According to r²SCAN, Mg$_{2}$Cd$_{2}$SSe$_{2}$Te (Amm2) has a mean electron effective mass of 0.18 electron masses.
At the r²SCAN level, KCuAgBiCl$_{6}$ (R3) shows a mean electron effective mass of 0.94 electron masses.
According to r2SCAN+D3(BJ)-ATM, Mg$_{2}$Zn$_{3}$STe$_{4}$ (R3m) has a mean electron effective mass of 0.16 electron masses.
According to N12, NaAuAl$_{2}$Se$_{4}$ (I$\bar{4}$) has a mean electron effective mass of 0.15 electron masses.
According to r2SCAN+SOC, TlAsSe2 (R3m) (remark: doubtful) has a mean electron effective mass of 0.22 electron masses.
At the LDA level, Ga2Ge2O7 (C2/m) shows a mean electron effective mass of 0.26 electron masses.
According to PBEsol, Li3TlI4 (Cmmm) has a mean electron effective mass of 0.32 electron masses.
At the mTASK level, GeSn$_{3}$S$_{7}$Se (P3m1) shows a mean electron effective mass of 0.59 electron masses.
According to PBEsol+D3(BJ), ZnIn2SnP4 (I-42m) has a mean electron effective mass of 0.07 electron masses.
At the PBEsol level, Ga$_{4}$AlP$_{5}$ (R3m) shows a mean electron effective mass of 0.38 electron masses.
At the r²SCAN level, PbSi$_{5}$C$_{6}$ (P$\bar{4}$m2) (remark: doubtful: two programs disagree under PBEsol) shows a mean electron effective mass of 0.33 electron masses.
At the mTASK level, La$_{2}$TlO$_{4}$F (C2/m) shows a mean electron effective mass of 0.38 electron masses.
At the r²SCAN level, SnSi$_{7}$C$_{8}$ (P$\bar{4}$m2) (remark: doubtful) shows a mean electron effective mass of 0.36 electron masses.
At the LDA level, RbKZn$_{2}$P$_{2}$ (P$\bar{3}$m1) shows a mean electron effective mass of 0.39 electron masses.
At the r²SCAN level, Zn$_{2}$Ge$_{3}$O$_{8}$ (C2/m) shows a mean electron effective mass of 0.29 electron masses.
At the r²SCAN level, Na2AlI3 (Immm) (remark: doubtful) shows a mean electron effective mass of 0.32 electron masses.